First-principles data

SrHF [F-43m] was studied in PBEsol (remark: without LO-TO splitting), where its maximum zone-center phonon frequency (no LO-TO splitting) equals 831 cm^-1.

Within HSE03, SrPbTi2O6 [P4mm] is found to have a calculated smallest direct gap of 3.046 eV.

Within PET-OMat-S (machine-learned potential), Zr6TiN7 [R-3m] (+1.5% biaxial strain in the (0001) plane) is found to have an average volume per atom of 12 Å3/atom.

Within LDA, WMo3N4 [P-6m2] is found to have an E_form of -0.7 eV per atom.

Within PBEsol, GaAlP2 [Pmc21] (-1.2% uniaxial strain along [001]) is found to have a lowest ω_opt(Γ) (< 0 if imaginary) of 72.06 cm^-1, an orientationally averaged electronic relative permittivity ε_r,∞ of 9.394 and a static refractive index n(0) averaged over directions of 3.065.

AlNbO4 (aluminum orthoniobate) [Imm2] was studied in LDA (remark: doubtful), where its electron effective mass m* equals 1.54 m0.

Within PET-OMat-S (machine-learned potential), InGaAlAs3 [P3m1] is found to have an average volume per atom of 26 Å3/atom.

RuCo4Ni2 [Cm] (+1.6% biaxial strain in the (010) plane, other dimensions held) was studied in LDA, where its DOS near E_F (about ±0.2 eV) equals 1.413 states/eV per atom, its spin polarization near the Fermi level equals -25.41 % and its maximum local spin moment equals 1.497 Bohr magnetons.

Within PBEsol, A15 V3Al is found to have an average volume per atom of 13 Å3/atom.

rock-salt aluminium nitride was studied in PW91, where its calculated electronic band gap equals 4.4 eV. As measured, AlN (phase not stated) has a band gap of 6.2 eV (extrapolated to 0 K, Varshni fit).

A two-dimensional structure of ZrHf2S6 was studied in PBEsol (remark: doubtful), where its electron effective mass m* equals 0.43 m0.

Within PBEsol, Tl3AsSe2S [Cm] (-0.8% uniaxial strain along [001]) is found to have a calculated electronic band gap of 0.8 eV.

3R-MoSSe (-1% uniaxial strain along [11-20]) was studied in PBE+D3(BJ), where its calculated smallest direct gap equals 1.704 eV.

PdNiSi2 [P21/m] (+1.5% biaxial strain in the (001) plane) was studied in PBE, where its lattice parameter along the a axis equals 5.500 Å, its b equals 3.465 Å, its c-axis lattice parameter equals 5.828 Å, its density equals 6.616 g/cc, its nearest-neighbor distance averaged over all atoms equals 2.355 Å and its smallest first-neighbour distance of palladium equals 2.453 Å.

Within SevenNet-0 (machine-learned potential), NbTaCo2 [P4/mmm] (remark: without LO-TO splitting) is found to have a maximum zone-center phonon frequency (no LO-TO splitting) of 175 cm^-1.

bromellite (beryllium monoxide) was studied in MACE-MPA-0 (machine-learned potential), where its E_form equals -2.9 eV per atom. When it is measured, the formation enthalpy is -609.4 kJ/mol (bromellite, 298.15 K).